## MoReP2 in Pmc21, #26
revTPSS results
V/N: 13.8 Å^3/atom

## Li6ZnGeSi2Te2Se8 in C2, #5, start: r²SCAN
G0W0@r2SCAN results
minimum direct G0W0 band gap (r2SCAN starting point): 3.46 eV
difference between the direct and fundamental band gaps (G0W0 from r2SCAN): 0.12 eV

## Hf3Ta3Sn2C4 in P-3m1
r²SCAN results
bulk modulus B: 190 GPa

## MoNi4Cu2Pb in I-4m2
r²SCAN results
bulk modulus B: 108 GPa

## yttrium(III) telluride (Y2Te3) in Fddd, #70, (0 1 0) surface
the study of adsorption in HSE06 (starting from r2SCAN's structures) results
DFT-HSE06 adsorption energy of atomic oxygen: 0.50 eV
DFT-HSE06 adsorption energy of atomic sulfur: -0.17 eV
E_ads(O) − E_ads(S) (HSE06): 0.67 eV

## NiCuGe2 in Pmma
r²SCAN results
magnetic moment per atom: 0.00 μB/atom

## CaInN in Pmma
r²SCAN results
shear modulus: 32 GPa
Young modulus: 79 GPa

## Zn26SnTe27 in F-43m
r2SCAN+rVV10 results
computed E_gap: 0.59 eV

## Ta2IrAl3 in P63/mmc, #194
r²SCAN results
minimum over directions of the r2SCAN phonon-limited resistivity ρ at 300 K: 28.87 μΩ·cm
resistivity anisotropy ρ_max/ρ_min (r2SCAN): 2.15
r2SCAN electron-phonon resistivity at 77 K in the Ziman approximation: 7.94 μΩ·cm
phonon-limited (1/ρ)(dρ/dT) at T = 300 K from r2SCAN: 0.362 % per K
Drude relaxation time at 300 K (r2SCAN): 9.6 fs
ħω_p (r²SCAN): 3.37 eV

## CuZn2AlS4 (1 0 1) surface in I-42m, #121, slab: large
the study of adsorption in HSE06+D4 (starting from r2SCAN's structures) results
adsorption energy E_ads of CO calculated using HSE06 with the D4 dispersion correction: -0.79 eV

## SrPb2Cd2S3F4 in C2, #5
r²SCAN results
computed Eg (direct): 2.61 eV

## Na11Zr24N36 (10-11) surface in P-31m, #162
r²SCAN results
E_surf: 1.77 J/m²